SiH2I2 adsorbed on amorphous Si₃N₄, surface groups: 4.3 NH₂/nm² + 4.3 NH/nm² (cell footprint 1.16 nm², gas pressure set to 10 Pa) was studied in transition-state theory on optB88-vdW//r2SCAN+rVV10 (remark: not checked against measurements; one patch of a glass that a learned potential made; the adsorbed molecule has a nearly broken bond; the slab has a lower form), where its log10 of the equilibrium fractional coverage by the intact molecule at 250 °C, ignoring reactions equals -4.7.
Within r2SCAN on r2SCAN+rVV10 geometries, reacted CF3COOH (split into C2F3O2 (on Zr) and H (on O)) on ZrO₂(1̄11) (monoclinic, hydroxylated, bridging OH at 4.5 nm⁻²) (at a coverage of 0.75/nm²) (remark: other products may be lower) is found to have a vacuum level (VL) shift due to the adsorbate, referenced to the adsorbate-free surface of 0.21 eV.
gaseous BMe3(PH3) (name: trimethyl(phosphine)boron) was studied in ωB97M-V//ωB97X-D3(BJ) (remark: the ion is at best metastable), where its P 3p AO contribution to the excess-electron MO (fragmented anion) equals 62 %, its H 1s AO contribution to the excess-electron MO (fragmented anion) equals 17 %, its B 2p AO contribution to the excess-electron MO (fragmented anion) equals 12 % and its RMS radius of the excess-electron orbital in the fragmented anion equals 2.2 Å.
The full screw dislocation in Si [Fd3̄m, no. 227] (b = 1/2⟨110⟩, ξ ∥ ⟨110⟩, most favourable core geometry identified, periodic array of dipoles with cores spaced 19 Å) was studied in r²SCAN (remark: not checked against measurements), where its θ_min (dislocation core) equals 87 deg, its max. bond angle in the core region equals 127 deg, its (ΔV/V_bulk)_min of the atomic Voronoi cells at the core equals -4.1 % and its maximum change in atomic Voronoi volume relative to bulk at the dislocation core equals 8.1 %.
Within HSE06 on r2SCAN geometries, a Ga atom (bonded to 4 O; 3.78 Å from the defect) at interstitial H (charge -1; as H on metal; nearest metals In at 1.8 Å, Ga at 2.1 Å, Ga at 2.6 Å, Ga at 2.8 Å and Ga at 2.8 Å) in a-InGaZnO₄ (cooling rate 3 K/ps) (remark: such values missed their lab check; a learned potential made the glass; usually not the lowest form at this charge; includes a lasting rearrangement of the glass) is found to have a C_Q(⁷¹Ga) of 16.8 MHz.
solid Hf(C5H5)2(CH3Se)2 (CH3Se has SMILES C[Se-]) (molecular crystal, P41212, Z = 4 (primitive cell)) was studied in PBE0-D4//rev-vdW-DF2 (remark: the same calculation in rev-vdW-DF2 missed its lab check on differences between like compounds), where its energy of sublimation in the static-lattice approximation equals 115.6 kJ/mol, its ΔH_sub(298 K) equals 111.1 kJ/mol and its ΔE_disp (D4 part of the static sublimation energy) equals 107.0 kJ/mol.
the reaction Ru(C2H5)F4* → RuF4* + C2H5* on Ru(0001) was studied in RPBE//rev-vdW-DF2 (remark: the saddle has no imaginary mode on a rigid slab; further bonds break past the saddle), where its intrinsic activation energy of the surface step, from the adsorbed reactant equals 0.55 eV.
an isolated slab of 16 cation layers cleaved from bulk rutile GeO₂ (P42/mnm) along the (001) plane (pristine surface) was studied in r2SCAN+rVV10 (remark: not checked against measurements), where its mean cation q_Bader (cation layer 1 from the surface, two-face average) equals 2.38 e, its mean cation q_Bader (cation layer 2 from the surface, two-face average) equals 2.53 e, its mean cation q_Bader (cation layer 3 from the surface, two-face average) equals 2.58 e, its mean cation q_Bader (cation layer 4 from the surface, two-face average) equals 2.58 e, its mean cation q_Bader (cation layer 5 from the surface, two-face average) equals 2.59 e and its mean cation q_Bader (cation layer 6 from the surface, two-face average) equals 2.59 e.
Within scalar-relativistic Hartree-Fock, the Ni–Zn pair (neutral atoms, isolated) (lowest-lying state found, unrestricted orbitals) (remark: unlike r2SCAN's) is found to have a net unpaired electron count at an internuclear distance of 0.8 Å of 4, a net unpaired electron count at an internuclear distance of 1.1 Å of 2, a net unpaired electron count at an internuclear distance of 1.2 Å of 2, a net unpaired electron count at an internuclear distance of 1.3 Å of 2, a net unpaired electron count at an internuclear distance of 1.4 Å of 2 and a net unpaired electron count at an internuclear distance of 1.5 Å of 2.
Within HSE06-D3(BJ)//r2SCAN+rVV10, the reaction N-H* + HfCp(NMe2)3 → N-Hf(NMe2)3* + CpH (HfCp(NMe2)3 = (cyclopentadienyl)tris(dimethylamido)hafnium) on AlN(0001) with 0.75 ML NH₂ + 0.25 ML NH₃ on the surface Al atoms (1.00 nm² supercell) (remark: r2SCAN+rVV10 missed its lab check on barriers; a lower path may exist; the polar slab has an unscreened field) is found to have an activation barrier relative to the adsorbed state of 3.40 eV and an apparent barrier (transition state vs. separated reactants) of 2.57 eV.
one Al atom on free-standing monolayer 1H-MoS2 with one S vacancy in the upper face, at 4% biaxial tension (where it lands from above) was studied in r2SCAN+rVV10, where its Bader charge on the Al atom equals 1.28 e, its Hirshfeld magnetic moment of Al equals 0.09 μ_B, its total magnetic moment equals 1 μ_B and its d_min(Al–Mo) equals 2.51 Å.
Within HISS, N on O's site near the interface of amorphous Al2O3 on amorphous InGaZnO4 (0.2 Å into the amorphous InGaZnO4 from interface 1) (remark: one site in one model; a metastable level in HSE06; includes a wider rearrangement of the stack; the same calculation in HSE06 missed its lab check) is found to have an ε(+4/+3) − E_VBM, a-InGaZnO₄ of 2.51 eV and an ε(+3/+2) − E_VBM, a-InGaZnO₄ of 1.92 eV.
water attack facilitated by HF(aq) on the SiN_x model cluster Si(NHSiH₃)₃-NH₂ with rupture of the Si–N bond (3 additional explicit water molecules, 1 M etchant, associative mechanism) was studied in r2SCAN-D4/SMD//B3LYP-D4 (remark: this method missed its lab check; in ωB97M-V/SMD it lies below a neighboring minimum, so is no barrier from that side), where its ΔG_TS2 relative to the free reactants (Si-N breaking, T = 25 °C) equals 5.0 kJ/mol.
ion-pair production in the gas phase (e + FeBr₂(CO)₂ → CO⁺ + FeBr₂(CO)⁻ + e) was studied in r2SCAN-D4//ωB97X-D3(BJ) (remark: not checked against measurements), where its thermochemical threshold E_th(0 K) equals 11.74 eV.
the Br–Ru pair (neutral atoms, isolated) (pair energy minus the sum of the isolated-atom energies, lowest state found) was studied in scalar-relativistic CCSD(T) (remark: not checked against measurements), where its interatomic potential energy U(r) at r = 1 Å equals 180.0 eV, its interatomic potential energy U(r) at r = 1.1 Å equals 112.2 eV, its interatomic potential energy U(r) at r = 1.2 Å equals 70.29 eV, its interatomic potential energy U(r) at r = 1.3 Å equals 43.82 eV, its interatomic potential energy U(r) at r = 1.4 Å equals 27.02 eV and its interatomic potential energy U(r) at r = 1.5 Å equals 16.28 eV.
Within scalar-relativistic LDA, the N–V pair (neutral atoms, isolated) (head-on approach along the lowest potential curve found, at the stated c.m. energy) (remark: not checked against measurements) is found to have a classical turning point at 1 eV of 1.143 Å, a classical turning point at 3 eV of 1.110 Å, a classical turning point at 10 eV of 1.024 Å, a classical turning point at 30 eV of 0.891 Å, a classical turning point at 100 eV of 0.711 Å and a classical turning point at 300 eV of 0.539 Å.